DFT results

Within r²SCAN+rVV10 with HSE06 band edges, Mg2Ge (110) (Fm-3m) with a HfS3 (001) (P21/m) overlayer is found to have a band offset VBM(HfS3) − VBM(Mg2Ge) of -1.31 eV and a band offset CBM(HfS3) − CBM(Mg2Ge) of 0.209 eV.
CdCN2 (11-20) (R-3m) with a ZnS (110) (F-43m) overlayer, lattice match 2 was studied in r²SCAN+rVV10 with HSE06 band edges, where its band offset VBM(ZnS) − VBM(CdCN2) equals -0.108 eV and its band offset CBM(ZnS) − CBM(CdCN2) equals -0.301 eV.